DFT results

orthorhombic Co3GeNi3Si5 (#25) ((001) in-plane biaxial strain of -1.5%, no out-of-plane cell relaxation) was studied in r²SCAN, where its magnetic moment equals 0.13 Bohr magnetons per atom.

Within MACE-MPA-0 (machine-learned potential), delafossite PdCoO2 (R-3m) (-2% uniaxial strain along [0001]) is found to have an E_strained − E_unstrained of 3.696 meV/atom and a tension-positive uniaxial stress of -5.474 GPa.

Within PBEsol, Ti3InO (Cmcm) (at 9 GPa) is found to have an electronic density of states near the Fermi level (within about 0.2 eV) of 0.561 states/eV per atom.

orthorhombic Cd3S3SnTe (#38) was studied in SCAN, where its computed electronic band gap equals 0.00 eV.

Within PBEsol+DMFT, orthorhombic ordered Zr0.5Ti0.5MnCo (#44) is found to have a max. long-lived d moment (PM state) of 0.745 μB, a maximum instantaneous local moment of a d shell of 2.149 μB and a m*/m_band of 1.648.

Within PBEsol, orthorhombic Al7Ni5 (#38) is found to have an electronic density of states near the Fermi level (within about 0.4 eV) of 0.443 states/eV per atom.

Within HSE06, CuSnBi (R-3m) (at 6 GPa) is found to have a volume per atom of 22.6 Å^3/atom.

Within HSE06, cubic CoH6Rb3 (#225) (ε_biax = -1.2% in the (111) plane) is found to have a strong-absorption edge at α = 10 × 10⁴ cm⁻¹ of 5.280 eV, a 589 nm reflectivity of 8.330 %, an index of refraction at 589 nm of 1.811, a k (589 nm) of 0.000, an index of refraction at 193 nm of 1.935 and a k (193 nm) of 1.163.